Calculated properties

According to rev-vdW-DF2, a free-standing 2D crystal of HfZrSn<sub>2</sub>S<sub>8</sub> (space group Pm, no. 6) (thickness of 2 layers) has an ionization energy of 6.8 eV.
According to HSE06@PBE, the (11-20) face of CuPt-ordered GaAlAs<sub>2</sub> (film 8.1 angstroms in thickness) has an ionization energy of 5.5 eV.
According to DFT-PBEsol, the (11-20) surface of InGaAsBi (space group R3m) (6.6 Å film) has an ionization energy of 4.5 eV.
According to r2SCAN+rVV10, the (11-20) face of CdBeSeTe (space group P3m1, no. 156) (film 12.5 angstroms in thickness) has an ionization energy of 5.7 eV.
At the hybrid DFT (HSE06) level, the (11-20) face of TiSiC<sub>2</sub> (space group P3m1, no. 156) (film 6.5 angstroms in thickness) shows an ionization energy of 4.7 eV.
According to PBE+D3(BJ), a neutral Te vacancy (V<sub>Te</sub>) in a sheet of Al<sub>2</sub>TeSe (supercell size: 36 atoms) (remark: doubtful) has an ionization energy of 5.4 eV.
At the HSE06+D3(BJ) level, the (11-20) face of CuPt-ordered InGaSb<sub>2</sub> (film 8.9 angstroms in thickness) shows an ionization energy of 4.9 eV.
At the DFT-PBE level, the (100) face of Cd<sub>5</sub>Se<sub>4</sub>Te (space group I-4m2, no. 119) (film 8.9 angstroms in thickness) shows an ionization energy of 5.5 eV.